Calculated properties

With TASK on r2SCAN+rVV10 geometries, we obtain for a wurtzite AlN(0001) capacitor with short-circuited Al(111) electrodes (ferroelectric: 8 cation layers, single domain, electrodes: FCC Al strained to the ferroelectric, interfaces: abrupt) (remark: not checked against measurements; an electrode reconstructed) an out-of-plane E-field in the film (negative if depolarizing) of 0.9 MV/cm.
With LDA on r2SCAN+rVV10 geometries, we obtain for a shorted capacitor of wurtzite Zn0.67Mg0.33O (0001) between Ta-ended TaN(111) electrodes (8 cation planes thick, ordered alloy with zigzag chains of the rarer cation, rock-salt TaN strained to fit the film, single domain) (remark: not checked against measurements; an interface reacted; carriers spilled into the film in r2SCAN+rVV10, so barriers and fields reflect a pinned band edge, not the interface) an out-of-plane E-field in the film (negative if depolarizing) of -2.2 MV/cm.
With LDA on r2SCAN+rVV10 geometries, we obtain for a shorted capacitor of polar (Pca21) Hf0.5Zr0.5O2 (001) between Ti-ended TiN(111) electrodes (8 cation planes thick, ordered alloy, rock-salt TiN strained to fit the film, abrupt single-domain model, polarization counted from cubic fluorite, with 1/6 O removed for each outermost cation at its top interface, polarized toward the top interface) (remark: not checked against measurements; a band edge is near the Fermi level in r2SCAN+rVV10, so carriers may spill into the film) an out-of-plane E-field in the film (negative if depolarizing) of -2.3 MV/cm.
With PBEsol on r2SCAN+rVV10 geometries, we obtain for a short-circuited RuO₂(101)/AlN(0001)/RuO₂(101) capacitor with a wurtzite film and O-terminated electrodes (8 cation layers, rutile RuO₂ strained to match the film, single-domain state) (remark: not checked against measurements; an electrode reconstructed; an interface reacted) an out-of-plane E-field in the film (negative if depolarizing) of -7.1 MV/cm.
With LDA on r2SCAN+rVV10 geometries, we obtain for a tetragonal P4mm BaTiO₃(001) ferroelectric capacitor with Ir(001) electrodes under short-circuit boundary conditions (17 cation planes thick, ending in TiO2, fcc Ir strained to fit the film, abrupt single-domain model) (remark: not checked against measurements; carriers spilled into the film in r2SCAN+rVV10, so barriers and fields reflect a pinned band edge, not the interface) an out-of-plane E-field in the film (negative if depolarizing) of -1.8 MV/cm.
With TASK on r2SCAN+rVV10 geometries, we obtain for a tetragonal P4mm KNbO₃(001) ferroelectric capacitor with Au(001) electrodes under short-circuit boundary conditions (17 cation planes thick, ending in KO, fcc Au strained to fit the film, abrupt single-domain model) (remark: not checked against measurements; a band edge is near the Fermi level in r2SCAN+rVV10, so carriers may spill into the film) an out-of-plane E-field in the film (negative if depolarizing) of -1.4 MV/cm.
Calculations on a short-circuited TiN(111)/Al₀.₆₇Sc₀.₃₃N(0001)/TiN(111) capacitor with a wurtzite film and Ti-terminated electrodes (8 cation planes thick, ordered alloy with zigzag chains of the rarer cation, rock-salt TiN strained to fit the film, abrupt single-domain model, with 2/3 N added for each outermost cation at its top interface, polarized away from the top interface) with LDA on r2SCAN+rVV10 geometries (remark: not checked against measurements; the electrode is strained by up to 5.6%; an electrode reconstructed) yield an out-of-plane E-field in the film (negative if depolarizing) of -1.5 MV/cm.
Calculations on a CoSi₂(001)/t-ZrO₂(100)/CoSi₂(001) capacitor (P42/nmc film, Si-terminated electrodes) under short-circuit boundary conditions (8 cation planes thick, clamped to the polar phase's lattice, pseudocubic indices, fourfold axis in the plane along the polar phase's long axis, fluorite-type CoSi2 strained to fit the film, abrupt single-domain model) with LDA on r2SCAN+rVV10 geometries (remark: not checked against measurements; the film's middle turned polar) yield a strength of the electric field in the film perpendicular to its plane of 0.1 MV/cm.
Calculations on a polar Pca2_1 Hf₀.₅Zr₀.₅O₂(001) slab between the (110) faces of two molybdenum electrodes shorted together (8-cation-layer monodomain film, cation-ordered, sharp interfaces, bcc Mo electrodes strained to the film lattice, 1/2 excess N per terminal cation at the top interface, P referenced to cubic fluorite and directed away from the top electrode) with LDA on r2SCAN+rVV10 geometries (remark: not checked against measurements) yield an out-of-plane E-field in the film (negative if depolarizing) of 0.0 MV/cm.
With LDA on r2SCAN+rVV10 geometries, we obtain for a shorted capacitor of tetragonal (P4mm) BaTiO3 (001) between Pt(001) electrodes (17 cation planes thick, ending in BaO, at -2% biaxial strain, fcc Pt strained to fit the film, abrupt single-domain model) (remark: not checked against measurements; a band edge may be pinned at the Fermi level) an out-of-plane E-field in the film (negative if depolarizing) of 1.1 MV/cm.
With r2SCAN+rVV10, we obtain for a RuAl(001)/PbTiO₃(001)/RuAl(001) capacitor (P4mm film, Ru-terminated electrodes) under short-circuit boundary conditions (17 cation layers, PbO-terminated, CsCl-type RuAl strained to match the film, abrupt interfaces, single domain) (remark: not checked against measurements; the electrode is strained by up to 8.0%) an out-of-plane E-field in the film (negative if depolarizing) of 0.6 MV/cm.
With LDA on r2SCAN+rVV10 geometries, we obtain for a polar Pca2_1 Hf₀.₅Zr₀.₅O₂(111) slab between the (0001) faces of two ruthenium electrodes shorted together (6 cation planes thick, ordered alloy, at +2% biaxial strain, hcp Ru strained to fit the film, abrupt single-domain model, polarization counted from cubic fluorite) (remark: not checked against measurements) an out-of-plane E-field in the film (negative if depolarizing) of 1.1 MV/cm.